Calculated properties

Task: estimate the PET-OMat-S+D3(BJ) (machine-learned potential) result for Al2 Te5 (Cmc21) (remark: without LO-TO splitting).
Answer: highest-frequency Γ mode without LO–TO splitting 375 1/cm

Q: What does PBEsol give for Ba1 Ge3 Pd1 (I4mm) (uniaxial [110] strain of -3%, laterally clamped)?
A: The lowest Γ-point phonon frequency excluding acoustic modes (imaginary reported as negative) is 100.3 1/cm.

Q: What does SevenNet-0 (machine-learned potential) give for Al1 Nb1 Pd2 (P4/mmm) (remark: without LO-TO splitting)?
A: The highest-frequency Γ mode without LO–TO splitting is 194 1/cm.

Q: What does r²SCAN+rVV10 give for Ca1 I6 Pb2 (C2/m)?
A: The V/N is 41.8 Å3/atom.